Computed values

CaScSe2 (space group P4/nmm), (100) surface, 9.9 Å film | HSE06 hybrid DFT | calculated band-gap energy 0.00 eV
AgCu2SbSe4 (space group I-42m), antimony-site silicon (Si(Sb)), on 1 of 4 sublattice sites | r2SCAN meta-GGA | N(E) within ~0.4 eV of E_F 0.363 states/eV per atom